{"formula": "tetragonal strontium molybdate(VI)", "xc": "DFT (r2SCAN)", "static dielectric constant κ": 9.2, "lab value": "static permittivity = 9.49 (ceramic, microwave frequency)"}
{"formula": "ordered ZnSn0.5Si0.5N2", "sg": "Pmn2_1", "xc": "DFT (r2SCAN)", "static dielectric constant κ": 10.5}
{"formula": "Cs4Bi2MnCl12", "sg": "R-3m", "xc": "r²SCAN+U+rVV10 and HSE06", "static dielectric constant κ": 8.2}
{"formula": "Ag2AlBS4", "sg": "I-4", "xc": "DFT (r2SCAN)", "static dielectric constant κ": 8.5}
{"formula": "NaYSe2", "sg": "R-3m", "xc": "r²SCAN and r²SCAN+rVV10", "static dielectric constant κ": 12.4}
{"formula": "Na2Mn2O3", "sg": "P4_32_12", "xc": "r²SCAN+U and HSE06", "static dielectric constant κ": 9.2}
{"formula": "BaTaF7", "sg": "Pa-3", "xc": "DFT (r2SCAN)", "static dielectric constant κ": 10.0}
{"formula": "Sr5Cu2O8", "sg": "I4/mmm", "xc": "DFT (r2SCAN)", "static dielectric constant κ": 13.9}
{"formula": "pyrochlore lanthanum hafnium oxide", "xc": "DFT (r2SCAN)", "static dielectric constant κ": 26.9, "lab value": "La2Hf2O7 (pyrochlore, Fd-3m): static permittivity = 22 (298 K, approximate, 25 nm epitaxial film on Si(001), high frequency, C-V accumulation capacitance)"}
{"formula": "Ba2HoInSe5", "sg": "Cmc21", "xc": "r²SCAN and r²SCAN+rVV10", "static dielectric constant κ": 13.1}
{"formula": "Ba2FeUO6", "sg": "Fm-3m", "xc": "r²SCAN+U and HSE06", "static dielectric constant κ": 25.4}
{"formula": "LaCu3S3", "sg": "P-31m", "xc": "DFT (r2SCAN)", "static dielectric constant κ": 15.0}